{"compound": "InAl4Sb5", "space_group": "I-4, tetragonal", "method": "PET-OMAD-S (machine-learned potential)", "shear modulus (Hill average) [GPa]": 26.89, "Young's modulus (Hill average) [GPa]": 68.22, "elastic constant C11 [GPa]": 79.54, "elastic constant C12 [GPa]": 31.53, "elastic constant C13 [GPa]": 36.81, "elastic constant C33 [GPa]": 72.50}
{"compound": "Mg2Cd2Zn2Se5S", "space_group": "C2", "method": "r2SCAN meta-GGA", "volume [Å³/atom]": 25}
{"compound": "LaSc2NC2", "space_group": "P-3m1, trigonal", "method": "mBEEF", "density of states within about 0.2 eV of the Fermi level [states/eV per atom]": 0.988}
{"compound": "defect chalcopyrite cadmium selenogallate", "method": "HSE06 hybrid DFT", "calculated smallest direct gap [eV]": 2.403, "observed": "smallest direct gap = 2.41 eV (optical absorption)"}